Calculated properties

MEAM (force field) gives the (100) face of orthorhombic MnFe₇ (space group Cmmm) (4.2 Å thick) a surface energy of 2.40 J m-2.

r2SCAN+rVV10 gives monoclinic Rh₂In₉ (space group P2₁/c) a D(E) averaged from about 0.4 eV below to about 0.4 eV above E_F of 0.305 states/eV per atom.